Simulation summary

r²SCAN gives Fe2RhCu (space group I4/mmm) an interband imaginary permittivity ε″ at 3 eV of 15 and an interband imaginary permittivity ε″ at 5 eV of 6.9.

r²SCAN predicts that Sr3Pt8Ag (space group R3m) has an interband imaginary permittivity ε″ at 0.5 eV of 56, an interband imaginary permittivity ε″ at 0.75 eV of 44, an interband imaginary permittivity ε″ at 1 eV of 25, an interband imaginary permittivity ε″ at 1.25 eV of 25, an interband imaginary permittivity ε″ at 1.5 eV of 32 and an interband imaginary permittivity ε″ at 2 eV of 19.

r²SCAN gives LuCoIr2B2 (space group Cmmm) an interband imaginary permittivity ε″ at 3 eV of 14 and an interband imaginary permittivity ε″ at 5 eV of 7.4.

r²SCAN gives La2AuAl3 (space group P6_3/mmc) an interband imaginary permittivity ε″ at 3 eV of 15 and an interband imaginary permittivity ε″ at 5 eV of 8.3.

r²SCAN predicts that Ir2VGa (space group I4/mmm) has an interband imaginary permittivity ε″ at 0.5 eV of 52, an interband imaginary permittivity ε″ at 0.75 eV of 33, an interband imaginary permittivity ε″ at 1 eV of 21, an interband imaginary permittivity ε″ at 1.25 eV of 19, an interband imaginary permittivity ε″ at 1.5 eV of 21 and an interband imaginary permittivity ε″ at 2 eV of 29.

r²SCAN predicts that Nb4B3C2 (space group Cmcm) has an interband imaginary permittivity ε″ at 3 eV of 15 and an interband imaginary permittivity ε″ at 5 eV of 12.

r²SCAN predicts that La2Ni2AsP (space group P-6m2) has an interband imaginary permittivity ε″ at 3 eV of 9.1 and an interband imaginary permittivity ε″ at 5 eV of 7.0.

r²SCAN gives CaLa2Si6 (space group P6/mmm) an interband imaginary permittivity ε″ at 0.5 eV of 83, an interband imaginary permittivity ε″ at 0.75 eV of 51, an interband imaginary permittivity ε″ at 1 eV of 38, an interband imaginary permittivity ε″ at 1.25 eV of 34, an interband imaginary permittivity ε″ at 1.5 eV of 19 and an interband imaginary permittivity ε″ at 2 eV of 10.